Hf3Zr3C4N2 (P321)
functional: DFT (PBEsol)
formation enthalpy: -1.16 eV per atom

HfZrSe3S3 (Pm), O replacing S (site 3 of 3), on 1 of 12 sublattice sites
functional: DFT (PBE)
remark: doubtful: it includes the strain energy of another functional's geometry
energy of substitution: -1.34 eV

ordered WS1.5Se0.5 (P3m1), Bi replacing W (next to 6 S), on 1 of 8 sublattice sites
functional: DFT-LDA
remark: doubtful
net spin magnetization integrated over the cell: 0.006 μB
highest spin moment of any atom: 0.001 μB

RuPt4 (Immm), (001) surface, 13.8 Å film
functional: DFT (PBEsol)
electron work function: 5.02 eV